KMnHP3O10 (C2/c), (110) surface, ending in half a plane of MnH over K by r2SCAN+U → directionally averaged tensile surface stress 0.5 N/m
SrCoAsO₅H (P2₁2₁2₁), (1 1 0) surface, O-terminated, with O, Sr and AsO₂ beneath by r2SCAN+U → directionally averaged tensile surface stress 0.5 N/m